Compound & Symmetry & System & Functional & Remark & Mean distance to the nearest neighbour [Å] & Distance between the film's outermost nuclei [Å] & Shortest distance between two atoms [Å] \\
\hline
FeNiB2(010) surface & Pmc21, #26 & 7.8 Å film & DFT (PBEsol) & doubtful & 1.913 & 6.600 & 1.707 \\